First-principles data

We ran r²SCAN+U on BaCaWF7 (P21/c, no. 14) and found that its average volume of barium atoms by Bader partitioning is 24.6 Å3, its average volume of calcium atoms by Bader partitioning is 11.6 Å3, its average volume of tungsten atoms by Bader partitioning is 13.7 Å3 and its average volume of fluorine atoms by Bader partitioning is 14.6 Å3.